First-principles data

amorphous In-Ga mixed oxide with a molar In-to-Ga ratio of 1:1, In atom (bonded to 5 O at 2.06 to 2.23 Å), pristine, quenched model 6 / DFT-r2SCAN (remark: such values missed their lab check, which had only other elements; a learned potential made the glass) / ¹¹⁵In quadrupolar coupling constant C_Q 352 MHz / electric-field-gradient (EFG) asymmetry η 0.25